First-principles data

r2SCAN meta-GGA predicts that an O atom (bonded to 1 In, 1 Ga and 1 Zn; 3.34 Å from the defect) at interstitial H (charge +1; as a hydroxyl; nearest metals Zn at 2.6 Å, Zn at 2.6 Å and In at 3.1 Å) in low-density amorphous structure of InGaZnO₄ at 4.75 grams per cubic centimetre (remark: such values missed their lab check; a learned potential made the glass) has a ¹⁷O quadrupole coupling constant (C_Q) of 4.11 MHz and a quadrupolar asymmetry of 0.26.